{"formula": "Sr3In2P4", "sg": "Pnnm", "case": "hydrogen interstitial defect", "xc": "r2SCAN+rVV10, against HSE06's band edges", "defect's deepest level, from the nearer band edge [eV]": 0.29, "defect's donor level, below the conduction-band bottom [eV]": 0.29, "defect's acceptor level, above the valence-band top [eV]": 1.04, "formation energy of interstitial H⁺ at the valence-band top [eV]": 0.37}
{"formula": "BaIn2Se4", "sg": "Fddd", "case": "(011) surface", "xc": "r2SCAN+rVV10", "surface energy [J/m²]": 0.45}